Relaxed structures from a DFT study of W on Al's site in Ga3AlP4 (P-43m)

They can include metastable forms and reference structures, such as a clean host or a free molecule. Learned potentials proposed many of the starting structures, and made any amorphous part.

A periodic cell (Al11Ga36P48W, atomic moments summing to 0.8 μB), relaxed in r2SCAN:
96
Lattice="5.4595 10.9189 5.4595 5.4595 5.4595 -10.9189 -5.4595 10.9189 -5.4595" pbc="T T T"
Ga -0.002 13.642 -13.64
P 1.364 15.013 -12.281
Ga 2.727 8.195 -10.911
Al 0.002 10.915 -10.914
Ga -2.729 13.647 -10.919
Ga 2.731 13.649 -10.918
Al 0 16.376 -10.918
Ga 2.73 19.111 -10.918
P 4.093 9.561 -9.552
P 1.362 12.287 -9.556
P -1.367 15.014 -9.555
P 4.094 15.018 -9.554
P 1.362 17.746 -9.559
P 4.095 20.476 -9.552
Ga 2.725 5.478 -8.182
Ga -0.001 8.188 -8.188
Ga 5.459 8.195 -8.183
Ga -2.723 10.939 -8.196
Ga 2.729 10.921 -8.189
Ga 5.458 13.648 -8.189
Ga 0.001 13.65 -8.189
Ga 2.729 16.382 -8.19
Ga 5.46 19.107 -8.188
Ga 2.729 21.837 -8.185
P 4.097 6.827 -6.818
P 1.364 9.556 -6.827
P 6.827 9.561 -6.824
P -1.359 12.286 -6.822
P 4.095 12.285 -6.822
P 1.366 15.016 -6.826
P 6.822 15.014 -6.825
P 4.098 17.743 -6.823
P 1.365 20.473 -6.824
P 6.825 20.473 -6.826
P 4.094 23.197 -6.816
Al 0.004 5.459 -5.458
Ga -2.723 8.184 -5.458
Ga 2.73 8.192 -5.458
Al 0.001 10.916 -5.46
Al 5.459 10.918 -5.459
Ga 2.731 13.649 -5.459
Ga 8.186 13.642 -5.463
Ga -2.725 13.655 -5.464
Al -0.002 16.375 -5.463
Al 5.46 16.375 -5.459
Ga 2.73 19.105 -5.459
P 1.364 6.829 -4.098
P -1.362 9.555 -4.095
P 4.094 9.558 -4.094
P -4.11 12.276 -4.111
P 1.361 12.287 -4.098
P 6.822 12.281 -4.095
P -1.367 15.019 -4.093
P 4.096 15.015 -4.094
P 9.563 15.027 -4.1
P 1.364 17.737 -4.103
P 6.819 17.745 -4.098
P 4.091 20.473 -4.091
Ga 0.006 2.735 -2.734
Ga -2.728 5.463 -2.73
Ga 2.729 5.462 -2.731
Ga 0.001 8.19 -2.728
Ga 5.46 8.189 -2.73
Ga -2.725 10.907 -2.724
Ga 2.729 10.923 -2.73
Ga -0.001 13.65 -2.731
Ga 5.461 13.647 -2.729
Ga 2.732 16.379 -2.731
Ga 0.001 19.1 -2.735
P 1.367 4.102 -1.368
P -1.362 6.825 -1.362
P 4.096 6.825 -1.366
P 1.365 9.559 -1.366
P -1.367 12.286 -1.366
P 4.098 12.284 -1.363
P 1.365 15.016 -1.367
P 6.828 15.015 -1.368
P -1.362 17.74 -1.364
P 4.099 17.74 -1.366
P 1.357 20.488 -1.357
Al 0.002 5.458 0.001
Ga 2.73 8.189 -0.001
Al 0.001 10.918 0.001
Al 5.46 10.915 0
Ga 2.731 13.649 -0.001
Al 0.002 16.377 0.002
W 0.003 21.826 0.004
P 1.363 6.827 1.362
P 4.095 9.553 1.361
P 1.369 12.286 1.366
P 6.82 12.286 1.358
P 4.094 15.014 1.363
P 1.365 17.743 1.364
Ga 2.73 5.466 2.731
Ga 2.727 10.905 2.725
P 4.114 12.267 4.113

A periodic cell (Al11Ga36P48W, charge +2, atomic moments summing to 0.8 μB), relaxed in r2SCAN:
96
Lattice="5.4595 10.9189 5.4595 5.4595 5.4595 -10.9189 -5.4595 10.9189 -5.4595" pbc="T T T"
Ga 0.046 13.622 -13.615
P 1.365 15.017 -12.268
Ga 2.7 8.221 -10.872
Al 0.005 10.927 -10.907
Ga 2.742 13.645 -10.908
Ga -2.717 13.659 -10.926
Al 0.004 16.378 -10.899
Ga 2.726 19.108 -10.913
P 4.094 9.572 -9.553
P 1.365 12.291 -9.552
P -1.369 15.015 -9.552
P 1.365 17.749 -9.555
P 4.09 20.476 -9.554
P 4.089 15.024 -9.55
Ga 2.701 5.523 -8.155
Ga -0.007 8.2 -8.177
Ga 5.415 8.223 -8.157
Ga 2.725 10.933 -8.179
Ga -2.696 10.983 -8.219
Ga 5.448 13.647 -8.2
Ga 0.011 13.662 -8.192
Ga 2.727 16.387 -8.186
Ga 5.449 19.108 -8.188
Ga 2.728 21.836 -8.193
P 4.101 6.826 -6.805
P 1.367 9.556 -6.828
P 6.831 9.554 -6.829
P -1.345 12.286 -6.819
P 4.097 12.292 -6.822
P 1.369 15.019 -6.822
P 6.809 15.021 -6.825
P 4.093 17.751 -6.82
P 1.367 20.476 -6.829
P 6.824 20.467 -6.828
P 4.095 23.202 -6.828
Al 0.014 5.467 -5.456
W -5.45 10.904 -5.45
Al 0.021 10.919 -5.456
Al 5.452 10.917 -5.466
Ga 8.159 13.623 -5.504
Ga -2.696 13.683 -5.505
Ga 2.729 13.651 -5.458
Al -0.006 16.377 -5.467
Al 5.44 16.378 -5.459
Ga 2.718 19.106 -5.465
Ga -2.695 8.162 -5.415
Ga 2.727 8.203 -5.45
P 1.368 6.832 -4.096
P -1.348 9.557 -4.095
P 4.098 9.56 -4.091
P -4.126 12.301 -4.128
P 1.366 12.29 -4.096
P 6.828 12.285 -4.102
P -1.368 15.014 -4.089
P 4.091 15.016 -4.093
P 9.575 15.013 -4.11
P 1.359 17.745 -4.091
P 6.804 17.747 -4.098
P 4.075 20.471 -4.088
Ga 0.048 2.761 -2.76
Ga -0.044 19.083 -2.76
Ga -2.716 5.462 -2.717
Ga 2.74 5.474 -2.735
Ga 0.012 8.186 -2.717
Ga 5.461 8.191 -2.731
Ga -2.7 10.874 -2.701
Ga 2.733 10.927 -2.733
Ga 0.006 13.648 -2.734
Ga 5.454 13.645 -2.742
Ga 2.727 16.377 -2.731
P 1.368 4.111 -1.367
P -1.359 6.828 -1.361
P 4.098 6.832 -1.364
P 1.371 9.565 -1.37
P -1.371 12.296 -1.371
P 4.099 12.291 -1.367
P 1.365 15.017 -1.37
P 6.831 15.011 -1.385
P -1.364 17.732 -1.364
P 4.092 17.742 -1.365
P 1.348 20.473 -1.344
Al 0.005 5.472 0.003
Ga 2.721 8.187 -0.011
Al -0.001 10.908 -0.001
Al 5.46 10.918 -0.021
Ga 2.731 13.649 -0.011
Al 0 16.362 0
P 4.095 9.562 1.35
P 6.821 12.287 1.344
P 1.365 6.834 1.364
P 1.372 12.298 1.37
P 4.092 15.007 1.364
P 1.365 17.729 1.363
Ga 2.719 5.46 2.719
Ga 2.699 10.875 2.699
P 4.141 12.28 4.139

A periodic cell (Al5Ga18P24W, charge +3), relaxed in HSE06 with forces of up to 0.13 eV/Å left:
48
Lattice="-5.4595 -5.4595 5.4595 -5.4595 5.4595 5.4595 -5.4595 0 -10.9189" pbc="T T T"
Ga -8.228 0.081 -8.148
P -6.821 1.374 -6.806
W -10.92 -5.428 -5.455
Ga -8.135 -2.68 -5.518
Al -5.468 0 -5.425
Ga -8.149 2.7 -5.375
P -9.578 -4.102 -4.114
P -6.824 -1.381 -4.076
P -9.553 1.347 -4.097
P -12.236 4.137 -4.137
Ga -2.785 -0.064 -2.778
Ga -10.972 -2.679 -2.681
Ga -8.174 -0.008 -2.721
Ga -10.824 2.7 -2.687
Ga -5.477 2.713 -2.722
P -6.823 -4.085 -1.383
P -9.524 -1.381 -1.371
P -4.123 -1.349 -1.357
P -12.272 1.374 -1.374
P -6.83 1.357 -1.358
P -9.56 4.117 -1.338
Ga -8.189 -2.758 0
Al -10.886 -0.002 -0.02
Al -5.495 -0.007 0.015
Ga -8.188 2.713 -0.002
P -6.821 4.117 1.338
P -9.559 -4.084 1.379
P -6.856 -1.381 1.372
P -12.257 -1.345 1.351
P -9.546 1.358 1.354
P -4.115 1.373 1.369
Ga -5.407 -2.68 2.679
Ga -8.207 -0.008 2.721
Ga -10.906 2.709 2.715
Ga -5.553 2.701 2.682
Ga -13.597 -0.066 2.774
P -6.802 -4.108 4.12
P -9.559 -1.38 4.076
P -4.088 -1.359 4.085
P -6.825 1.348 4.092
P -4.152 4.145 4.141
Al -10.914 0.001 5.425
Ga -8.23 2.699 5.371
Ga -8.247 -2.679 5.516
Al -5.458 0.009 5.456
P -6.829 -1.354 6.828
P -9.558 1.373 6.81
Ga -8.148 0.078 8.14

A periodic cell (Al5Ga18P24W, charge +2, net moment 1 μB), relaxed in HSE06 with forces of up to 0.12 eV/Å left:
48
Lattice="-5.4595 -5.4595 5.4595 -5.4595 5.4595 5.4595 -5.4595 0 -10.9189" pbc="T T T"
P -6.814 1.372 -6.816
Ga -8.139 -2.69 -5.509
Al -5.45 0.004 -5.447
Ga -8.159 2.706 -5.406
P -9.575 -4.071 -4.123
P -6.817 -1.363 -4.098
P -9.544 1.343 -4.097
P -12.25 4.074 -4.125
Ga -2.762 -0.051 -2.762
Ga -10.952 -2.69 -2.697
Ga -8.172 -0.009 -2.724
Ga -10.848 2.706 -2.709
Ga -5.457 2.722 -2.724
P -6.829 -4.086 -1.385
P -9.54 -1.366 -1.367
P -4.117 -1.362 -1.368
P -12.269 1.369 -1.376
P -6.822 1.365 -1.37
P -9.549 4.105 -1.353
Ga -8.188 -2.741 -0.008
Al -10.899 0.003 -0.01
Al -5.476 0.002 -0.003
Ga -8.185 2.719 -0.006
P -6.824 4.107 1.342
P -9.545 -4.085 1.371
P -12.258 -1.361 1.354
P -6.834 -1.369 1.353
P -9.551 1.366 1.355
P -4.109 1.372 1.361
Ga -5.42 -2.689 2.681
Ga -13.613 -0.051 2.748
Ga -8.2 -0.008 2.709
Ga -2.749 0.063 2.749
Ga -10.917 2.72 2.709
Ga -5.524 2.709 2.695
P -6.797 -4.071 4.111
P -9.555 -1.362 4.083
P -4.08 -1.36 4.078
P -6.827 1.343 4.082
P -4.135 4.083 4.122
Al -10.922 0.003 5.433
Ga -8.215 2.703 5.39
W -5.463 -5.451 5.461
Ga -8.234 -2.69 5.494
Al -5.455 0.007 5.452
P -6.832 -1.356 6.827
P -9.559 1.369 6.806
Ga -8.165 0.058 8.155

A periodic cell (Al5Ga18P24W, charge +1, net moment 2 μB), relaxed in HSE06:
48
Lattice="-5.4595 -5.4595 5.4595 -5.4595 5.4595 5.4595 -5.4595 0 -10.9189" pbc="T T T"
P -6.823 1.373 -6.821
Ga -8.162 -2.701 -5.487
Al -5.457 0.002 -5.455
Ga -8.176 2.716 -5.429
P -9.552 -4.078 -4.091
P -6.819 -1.365 -4.093
P -9.55 1.357 -4.09
Ga -2.75 -0.022 -2.751
Ga -10.943 -2.7 -2.708
Ga -8.184 -0.009 -2.727
Ga -10.884 2.719 -2.716
Ga -5.461 2.722 -2.727
P -6.827 -4.089 -1.369
P -9.549 -1.364 -1.359
P -4.105 -1.363 -1.369
P -12.278 1.372 -1.367
P -6.827 1.363 -1.369
P -9.55 4.098 -1.358
Ga -8.189 -2.738 -0.002
Al -10.915 0.002 0.002
Al -5.467 0.003 -0.003
Ga -8.19 2.719 -0.002
P -9.553 -4.089 1.364
P -12.276 -1.364 1.368
P -6.83 -1.366 1.358
P -1.372 -1.367 1.368
P -9.552 1.362 1.366
P -4.103 1.373 1.366
P -6.83 4.099 1.355
Ga -5.435 -2.7 2.705
Ga -13.63 -0.023 2.747
Ga -8.195 -0.009 2.723
Ga -2.75 0.035 2.748
Ga -10.918 2.721 2.723
Ga -5.497 2.72 2.712
P -6.828 -4.078 4.088
P -9.561 -1.363 4.09
P -4.093 -1.356 4.094
P -6.829 1.356 4.088
Ga -8.205 2.715 5.425
W -5.465 -5.447 5.462
Ga -8.217 -2.701 5.483
Al -10.923 0.002 5.453
Al -5.461 0.01 5.459
P -6.829 -1.354 6.825
P -9.557 1.372 6.82
Ga -8.171 0.037 8.169
P -9.556 -1.362 9.554

A periodic cell (Al5Ga18P24W, charge -3), relaxed in HSE06 with forces of up to 0.23 eV/Å left:
48
Lattice="-5.4595 -5.4595 5.4595 -5.4595 5.4595 5.4595 -5.4595 0 -10.9189" pbc="T T T"
P -6.804 1.343 -6.857
Al -5.446 0.002 -5.472
Ga -8.185 2.707 -5.512
Ga -8.238 -2.76 -5.425
P -9.633 -4.197 -4.198
P -6.825 -1.332 -4.114
P -9.569 1.371 -4.109
Ga -10.878 -2.775 -2.796
Ga -5.476 -2.696 -2.735
Ga -8.206 0.008 -2.744
Ga -2.716 0.03 -2.702
Ga -10.965 2.711 -2.726
P -6.847 -4.086 -1.374
P -4.099 -1.375 -1.362
P -9.582 -1.345 -1.369
P -6.827 1.375 -1.388
P -9.564 4.092 -1.388
P -12.31 1.345 -1.343
Ga -8.194 -2.679 -0.013
Al -10.932 -0.004 0.01
Al -5.469 0 -0.027
Ga -8.199 2.748 -0.011
P -9.541 -4.085 1.35
P -12.297 -1.377 1.349
P -6.813 -1.343 1.347
P -4.098 1.352 1.33
P -1.445 -1.382 1.408
P -9.568 1.373 1.364
P -6.842 4.093 1.371
Ga -10.917 -2.7 2.713
Ga -13.68 0.025 2.685
Ga -8.189 0.009 2.72
Ga -2.766 -0.001 2.736
Ga -5.431 2.724 2.72
Ga -5.513 -2.773 2.773
P -4.124 -1.387 4.108
P -9.566 -1.336 4.093
P -6.83 1.37 4.093
P -6.75 -4.197 4.174
Ga -8.155 -2.764 5.403
Al -10.952 -0.005 5.454
Al -5.469 -0.025 5.451
Ga -8.224 2.695 5.489
W -5.487 5.278 5.473
P -6.81 -1.391 6.789
P -9.598 1.334 6.843
Ga -8.175 -0.011 8.164
P -9.517 -1.347 9.518

A periodic cell (Al5Ga18P24W, charge -1, net moment 2 μB), relaxed in HSE06:
48
Lattice="-5.4595 -5.4595 5.4595 -5.4595 5.4595 5.4595 -5.4595 0 -10.9189" pbc="T T T"
P -6.801 1.361 -6.84
Ga -8.192 -2.727 -5.45
Al -5.444 0.014 -5.465
Ga -8.181 2.728 -5.493
W -10.94 5.379 -5.435
P -9.571 -4.124 -4.144
P -6.814 -1.335 -4.105
P -9.558 1.379 -4.104
Ga -10.894 -2.739 -2.758
Ga -5.466 -2.71 -2.735
Ga -8.192 0.017 -2.739
Ga -2.722 0.004 -2.715
Ga -10.939 2.723 -2.724
P -6.835 -4.084 -1.373
P -4.097 -1.368 -1.36
P -14.982 -1.325 -1.384
P -9.557 -1.346 -1.365
P -12.289 1.355 -1.351
P -6.82 1.377 -1.371
P -9.555 4.097 -1.373
Ga -8.187 -2.706 -0.004
Al -10.921 0.004 0.007
Al -5.459 0.009 -0.007
Ga -8.19 2.74 -0.002
P -9.54 -4.083 1.366
P -12.283 -1.371 1.359
P -1.429 -1.366 1.411
P -6.82 -1.345 1.358
P -9.558 1.375 1.367
P -4.094 1.366 1.351
P -6.828 4.096 1.37
Ga -10.912 -2.713 2.728
Ga -5.478 -2.737 2.749
Ga -13.656 0.002 2.712
Ga -8.184 0.016 2.733
Ga -5.436 2.739 2.731
Ga -2.758 0.014 2.752
P -6.792 -4.127 4.13
P -4.11 -1.363 4.11
P -9.561 -1.339 4.098
P -6.82 1.379 4.099
Ga -8.179 -2.731 5.438
Al -10.937 0.007 5.461
Al -5.462 -0.002 5.459
Ga -8.212 2.713 5.482
P -6.809 -1.367 6.805
P -9.581 1.35 6.839
Ga -8.167 0.003 8.166

A periodic cell (Al5Ga18P24W, charge -1), relaxed in HSE06 with forces of up to 0.18 eV/Å left:
48
Lattice="-5.4595 -5.4595 5.4595 -5.4595 5.4595 5.4595 -5.4595 0 -10.9189" pbc="T T T"
P -6.817 1.367 -6.833
Ga -8.196 -2.727 -5.452
Al -5.454 0.006 -5.475
Ga -8.193 2.73 -5.481
P -9.581 -4.113 -4.122
P -6.812 -1.352 -4.102
P -9.554 1.365 -4.096
P -4.095 1.363 -4.102
Ga -10.904 -2.725 -2.74
Ga -5.462 -2.723 -2.727
Ga -8.189 0.005 -2.736
Ga -2.721 0.014 -2.725
Ga -10.935 2.729 -2.734
P -6.827 -4.096 -1.362
P -4.093 -1.366 -1.368
P -9.557 -1.347 -1.354
P -12.285 1.363 -1.358
P -6.82 1.368 -1.368
P -9.551 4.095 -1.371
Ga -8.191 -2.724 -0.003
Al -10.929 0.005 0.008
Al -5.452 0.004 -0.008
Ga -8.189 2.738 -0.002
P -12.286 -1.367 1.367
P -6.825 -1.35 1.352
P -1.361 -1.346 1.357
P -9.557 1.369 1.365
P -4.096 1.363 1.357
P -6.828 4.096 1.367
Ga -10.917 -2.723 2.723
Ga -5.474 -2.726 2.737
Ga -13.657 0.013 2.719
Ga -8.19 0.005 2.733
Ga -2.735 -0.005 2.732
Ga -5.446 2.731 2.734
P -6.801 -4.113 4.12
P -9.567 -1.352 4.099
P -4.103 -1.359 4.102
P -6.827 1.365 4.096
Ga -8.184 -2.727 5.448
Al -10.926 0.007 5.471
Al -5.461 0.003 5.46
Ga -8.19 2.728 5.478
W -5.463 5.445 5.461
P -6.818 -1.359 6.816
P -9.564 1.366 6.832
Ga -8.186 -0.006 8.185
P -9.565 -1.341 9.564

A periodic cell (Al5Ga18P24W, charge -2, net moment 3 μB), relaxed in HSE06:
48
Lattice="-5.4595 -5.4595 5.4595 -5.4595 5.4595 5.4595 -5.4595 0 -10.9189" pbc="T T T"
P -6.831 1.339 -6.854
Al -5.472 0.003 -5.488
Ga -8.203 2.735 -5.51
Ga -8.213 -2.772 -5.438
P -9.543 -4.178 -4.096
P -6.827 -1.351 -4.113
P -9.573 1.369 -4.117
Ga -10.89 -2.776 -2.761
Ga -8.207 0.011 -2.755
Ga -2.756 -0.011 -2.762
Ga -5.474 -2.72 -2.733
Ga -10.963 2.722 -2.736
P -9.565 -1.352 -1.373
P -4.101 -1.376 -1.369
P -12.3 1.33 -1.356
P -6.829 1.365 -1.379
P -9.568 4.082 -1.375
P -6.817 -4.085 -1.344
Ga -8.197 -2.708 -0.009
Al -10.935 -0.011 0.002
Al -5.462 0 -0.017
W -0.038 -0.013 -0.006
Ga -8.2 2.727 -0.01
P -9.579 -4.086 1.328
P -6.831 -1.343 1.348
P -4.099 1.345 1.345
P -12.294 -1.378 1.357
P -1.392 -1.353 1.383
P -9.57 1.364 1.361
P -6.832 4.078 1.359
Ga -5.494 -2.764 2.729
Ga -10.923 -2.723 2.716
Ga -13.641 -0.01 2.741
Ga -8.19 0.014 2.734
Ga -2.761 -0.035 2.729
Ga -5.429 2.738 2.736
P -6.856 -4.149 4.05
P -4.119 -1.401 4.104
P -9.571 -1.348 4.092
P -6.825 1.369 4.101
Ga -8.186 -2.762 5.418
Al -10.929 0.001 5.473
Al -5.468 -0.03 5.451
Ga -8.198 2.728 5.492
P -6.813 -1.404 6.797
P -9.564 1.333 6.837
Ga -8.177 -0.043 8.175
P -9.556 -1.32 9.55

A periodic cell (Al5Ga18P24W, charge -2, net moment 1 μB), relaxed in HSE06 with forces of up to 0.11 eV/Å left:
48
Lattice="-5.4595 -5.4595 5.4595 -5.4595 5.4595 5.4595 -5.4595 0 -10.9189" pbc="T T T"
P -6.819 1.347 -6.852
Al -5.46 -0.002 -5.479
Ga -8.19 2.713 -5.501
Ga -8.221 -2.754 -5.442
P -9.602 -4.16 -4.153
P -6.827 -1.347 -4.11
P -9.567 1.363 -4.108
Ga -10.895 -2.758 -2.771
Ga -5.476 -2.717 -2.735
Ga -8.199 0.008 -2.743
Ga -2.728 0.015 -2.726
Ga -10.955 2.714 -2.731
P -6.838 -4.096 -1.367
P -9.566 -1.351 -1.369
P -4.103 -1.376 -1.373
P -12.302 1.345 -1.355
P -6.823 1.365 -1.375
P -9.56 4.087 -1.378
Ga -8.197 -2.71 -0.011
Al -10.936 -0.009 0.001
Al -5.461 -0.007 -0.016
Ga -8.199 2.733 -0.01
P -9.559 -4.095 1.345
P -6.829 -1.351 1.349
P -4.098 1.351 1.342
P -12.293 -1.379 1.358
P -1.41 -1.372 1.385
P -9.574 1.366 1.358
P -6.84 4.086 1.361
Ga -5.496 -2.757 2.749
Ga -10.92 -2.72 2.716
Ga -13.668 0.012 2.706
Ga -8.197 0.007 2.723
Ga -2.759 -0.018 2.732
Ga -5.442 2.721 2.721
P -6.79 -4.157 4.129
P -4.121 -1.382 4.105
P -9.57 -1.348 4.091
P -6.834 1.364 4.093
Ga -8.175 -2.754 5.418
Al -10.941 -0.004 5.462
Al -5.471 -0.019 5.451
Ga -8.214 2.709 5.483
W -5.48 5.364 5.46
P -6.816 -1.385 6.796
P -9.581 1.341 6.836
Ga -8.18 -0.023 8.169
P -9.538 -1.352 9.53

A periodic cell (Al5Ga18P24W, net moment 3 μB), relaxed in HSE06:
48
Lattice="-5.4595 -5.4595 5.4595 -5.4595 5.4595 5.4595 -5.4595 0 -10.9189" pbc="T T T"
P -9.577 -1.37 -6.8
P -6.818 1.367 -6.827
Ga -8.18 -2.727 -5.468
Al -5.452 0.009 -5.458
Ga -8.169 2.733 -5.46
P -9.565 -4.11 -4.126
P -6.824 -1.352 -4.102
P -9.55 1.381 -4.101
Ga -10.919 -2.733 -2.741
Ga -5.465 -2.721 -2.738
Ga -8.187 0.011 -2.736
Ga -2.739 -0.005 -2.73
Ga -10.908 2.734 -2.721
P -6.831 -4.083 -1.371
P -9.55 -1.358 -1.372
P -4.11 -1.36 -1.364
P -14.947 -1.338 -1.42
P -12.279 1.369 -1.371
P -6.822 1.372 -1.368
P -9.548 4.103 -1.364
Ga -8.188 -2.716 -0.003
Al -10.914 0.004 -0.006
Al -5.467 0.008 0.005
Ga -8.191 2.729 -0.002
P -9.546 -4.082 1.367
P -12.271 -1.362 1.364
P -6.828 -1.358 1.367
P -1.452 -1.362 1.434
P -9.557 1.37 1.365
P -4.103 1.373 1.371
P -6.834 4.103 1.36
Ga -10.913 -2.722 2.733
Ga -5.456 -2.732 2.732
Ga -13.64 -0.005 2.726
Ga -8.191 0.01 2.731
Ga -5.472 2.742 2.722
Ga -2.781 0.022 2.778
P -6.804 -4.114 4.116
P -9.551 -1.355 4.099
P -6.829 1.38 4.097
Ga -8.193 -2.733 5.462
Al -10.928 0.004 5.454
Al -5.462 0.009 5.459
Ga -8.216 2.726 5.454
W -5.472 5.364 5.473
P -6.805 -1.37 6.798
P -9.563 1.361 6.825
Ga -8.142 0.02 8.141

A periodic cell (Al5Ga18P24W, net moment 1 μB), relaxed in HSE06 with forces of up to 0.13 eV/Å left:
48
Lattice="-5.4595 -5.4595 5.4595 -5.4595 5.4595 5.4595 -5.4595 0 -10.9189" pbc="T T T"
Ga -8.195 0.019 -8.179
P -9.554 -1.353 -6.823
P -6.806 1.363 -6.825
Ga -8.176 -2.709 -5.466
Al -5.45 0.003 -5.454
Ga -8.183 2.715 -5.462
P -9.556 -4.09 -4.103
P -6.82 -1.352 -4.092
P -9.552 1.36 -4.093
Ga -10.922 -2.713 -2.727
Ga -5.458 -2.725 -2.735
Ga -8.187 0.005 -2.726
Ga -2.74 -0.015 -2.733
Ga -10.912 2.718 -2.722
P -6.831 -4.085 -1.372
P -9.553 -1.357 -1.361
P -4.101 -1.369 -1.358
P -12.287 1.364 -1.359
P -6.821 1.369 -1.363
P -9.554 4.098 -1.364
Ga -8.19 -2.725 -0.002
Al -10.919 0.004 -0.001
Al -5.461 0.005 -0.001
W -0.006 0.001 0.004
Ga -8.19 2.733 -0.001
P -9.549 -4.086 1.369
P -12.279 -1.369 1.356
P -6.826 -1.357 1.358
P -9.557 1.369 1.361
P -4.095 1.366 1.358
P -6.826 4.098 1.363
Ga -10.922 -2.725 2.731
Ga -5.456 -2.711 2.722
Ga -13.64 -0.016 2.73
Ga -8.193 0.004 2.723
Ga -5.467 2.72 2.722
P -6.822 -4.09 4.098
P -9.56 -1.352 4.089
P -6.829 1.359 4.092
P -4.098 4.096 4.097
Ga -8.203 -2.711 5.46
Al -10.931 0.003 5.452
Al -5.461 0.009 5.459
Ga -8.199 2.713 5.46
P -6.827 -1.354 6.82
P -9.574 1.36 6.824
P -6.828 4.09 6.826
Ga -8.184 0.019 8.176

A periodic cell (Al5Ga18P24W, charge +3), relaxed in DD-RSH-CAM:
48
Lattice="-5.4595 -5.4595 5.4595 -5.4595 5.4595 5.4595 -5.4595 0 -10.9189" pbc="T T T"
Ga -8.229 0.077 -8.147
P -6.817 1.369 -6.805
W -10.919 -5.428 -5.454
Ga -8.135 -2.68 -5.516
Al -5.468 0 -5.425
Ga -8.15 2.7 -5.379
P -9.579 -4.104 -4.114
P -6.82 -1.378 -4.077
P -9.557 1.345 -4.101
P -4.104 1.374 -4.084
P -12.234 4.138 -4.137
Ga -2.786 -0.062 -2.778
Ga -10.971 -2.679 -2.681
Ga -8.174 -0.007 -2.722
Ga -10.826 2.699 -2.685
Ga -5.479 2.715 -2.723
P -6.818 -4.087 -1.379
P -9.526 -1.377 -1.368
P -4.124 -1.345 -1.352
P -12.271 1.368 -1.37
P -6.828 1.355 -1.356
P -9.563 4.121 -1.336
Ga -8.19 -2.758 -0.001
Al -10.885 -0.001 -0.02
Al -5.496 -0.006 0.015
Ga -8.188 2.716 -0.003
P -12.255 -1.341 1.346
P -6.818 4.122 1.337
P -6.854 -1.377 1.369
P -9.548 1.356 1.351
P -4.116 1.367 1.364
Ga -5.409 -2.68 2.679
Ga -8.207 -0.007 2.722
Ga -10.904 2.71 2.716
Ga -5.551 2.7 2.681
Ga -13.596 -0.064 2.774
P -6.8 -4.109 4.12
P -9.564 -1.377 4.077
P -4.092 -1.358 4.09
P -6.821 1.346 4.096
P -4.154 4.146 4.141
Al -10.914 0.001 5.425
Ga -8.23 2.698 5.375
Ga -8.248 -2.68 5.513
Al -5.458 0.008 5.455
P -6.825 -1.353 6.823
P -9.563 1.367 6.809
Ga -8.147 0.075 8.14

A periodic cell (Al5Ga18P24W, charge +2, net moment 1 μB), relaxed in DD-RSH-CAM with forces of up to 0.17 eV/Å left:
48
Lattice="-5.4595 -5.4595 5.4595 -5.4595 5.4595 5.4595 -5.4595 0 -10.9189" pbc="T T T"
P -6.811 1.367 -6.814
Ga -8.138 -2.692 -5.508
Al -5.451 0.004 -5.446
Ga -8.158 2.706 -5.408
P -9.577 -4.071 -4.122
P -6.814 -1.36 -4.099
P -9.547 1.342 -4.101
P -12.247 4.073 -4.125
Ga -2.763 -0.049 -2.761
Ga -10.952 -2.689 -2.695
Ga -8.172 -0.007 -2.724
Ga -10.848 2.704 -2.706
Ga -5.459 2.723 -2.725
P -6.825 -4.088 -1.382
P -9.541 -1.362 -1.363
P -4.119 -1.358 -1.364
P -12.267 1.363 -1.372
P -6.819 1.364 -1.367
P -9.552 4.11 -1.351
Ga -8.187 -2.741 -0.008
Al -10.898 0.003 -0.009
Al -5.477 0.002 -0.003
Ga -8.185 2.722 -0.007
P -6.822 4.113 1.34
P -9.549 -4.087 1.368
P -12.256 -1.357 1.35
P -6.832 -1.365 1.35
P -9.553 1.364 1.352
P -4.111 1.366 1.358
Ga -5.42 -2.689 2.68
Ga -13.613 -0.049 2.748
Ga -8.2 -0.006 2.709
Ga -2.749 0.058 2.749
Ga -10.916 2.721 2.71
Ga -5.524 2.708 2.692
P -6.795 -4.072 4.11
P -9.558 -1.359 4.085
P -4.084 -1.359 4.082
P -6.824 1.342 4.087
P -4.139 4.082 4.123
Al -10.922 0.003 5.433
Ga -8.217 2.703 5.392
W -5.463 -5.45 5.461
Ga -8.235 -2.692 5.493
Al -5.455 0.007 5.452
P -6.828 -1.355 6.822
P -9.562 1.363 6.805
Ga -8.165 0.053 8.155

A periodic cell (Al5Ga18P24W, charge +1, net moment 2 μB), relaxed in DD-RSH-CAM:
48
Lattice="-5.4595 -5.4595 5.4595 -5.4595 5.4595 5.4595 -5.4595 0 -10.9189" pbc="T T T"
P -6.817 1.367 -6.816
Ga -8.162 -2.702 -5.487
Al -5.458 0.003 -5.455
Ga -8.176 2.716 -5.429
P -9.558 -4.084 -4.096
P -6.813 -1.36 -4.099
P -9.555 1.351 -4.096
P -4.099 1.365 -4.1
Ga -2.75 -0.023 -2.751
Ga -10.943 -2.699 -2.708
Ga -8.184 -0.01 -2.727
Ga -10.883 2.719 -2.716
Ga -5.461 2.722 -2.728
P -9.555 -1.358 -1.353
P -4.111 -1.357 -1.363
P -12.272 1.367 -1.362
P -6.821 1.357 -1.364
P -9.556 4.104 -1.351
Ga -8.189 -2.738 -0.002
Al -10.915 0.003 0.002
Al -5.467 0.004 -0.003
Ga -8.19 2.719 -0.002
P -6.824 4.105 1.349
P -12.27 -1.359 1.362
P -6.824 -1.36 1.352
P -1.366 -1.362 1.361
P -9.558 1.357 1.36
P -4.109 1.367 1.361
Ga -5.435 -2.7 2.704
Ga -13.63 -0.024 2.747
Ga -8.195 -0.01 2.723
Ga -2.75 0.034 2.748
Ga -10.918 2.722 2.723
Ga -5.497 2.72 2.712
P -6.823 -4.084 4.093
P -9.567 -1.357 4.096
P -4.099 -1.35 4.1
P -12.28 1.365 4.096
P -6.823 1.351 4.093
Ga -8.205 2.715 5.424
W -5.465 -5.446 5.463
Ga -8.217 -2.702 5.482
Al -10.923 0.003 5.453
Al -5.461 0.011 5.46
P -6.823 -1.349 6.819
P -9.562 1.366 6.815
Ga -8.171 0.036 8.168
P -9.562 -1.356 9.56
